Q: What does MACE-MPA-0 (machine-learned potential) give for a Fe(Nb) center in WC-type niobium nitride (sublattice concentration 1/18)?
A: The substitution energy is 2.62 eV.

Task: estimate the SevenNet-l3i5 (machine-learned potential) result for a S(O) center in YAsO [No. 8] (sublattice concentration 1/10) (remark: doubtful).
Answer: substitution energy 4.11 eV

Task: estimate the HSE06 result for a neutral W vacancy in Ta4WC2N3 [P3m1] (40-atom cell, from the pure elements) (remark: doubtful: it includes the strain energy of another functional's geometry).
Answer: formation energy 6.09 eV

Task: estimate the optPBE-vdW result for a neutral Sc vacancy in ScPd2Ag [P4/mmm] (32-atom cell, from the pure elements).
Answer: formation energy 2.33 eV

Task: estimate the PBEsol result for YBiO2Se [No. 63].
Answer: mean electron effective mass 0.55 electron masses

Q: What does MS-PBEl give for the (100) surface plane of Mg3Si2 [No. 96] (5.2 Å slab)?
A: The work function is 3.70 eV.

Q: What does GAM give for the (11-20) surface of MgCd2ZnS4 [R3m] (8.0 Å film)?
A: The electron affinity is 3.79 eV.

Task: estimate the r2SCAN result for the (010) surface plane of PtSn2 [No. 14] (6.6 Å slab).
Answer: surface energy 0.82 J/m²

Q: What does r2SCAN+SOC give for MoRh2 [No. 62]?
A: The density of states within about 0.4 eV of the Fermi level is 0.649 states/eV per atom.

Q: What does r2SCAN give for AgNi2Pd2Sn [Imm2] (remark: doubtful: the cell and its end members may not have kept one structure)?
A: The energy of mixing from AgNi4Sn and AgPd4Sn in the F-43m structure is -8.066 meV/atom.

Task: estimate the PBEsol result for Cd substituting for Ga in LaAuGa2Al4 [P4/mmm] (1 in 8).
Answer: substitution energy 0.57 eV

Task: estimate the HSE12s result for the (100) surface plane of Ga3Al2N2P3 [No. 119] (3.6 Å slab) (remark: doubtful: it includes the strain energy of another functional's geometry).
Answer: surface energy 0.64 J/m²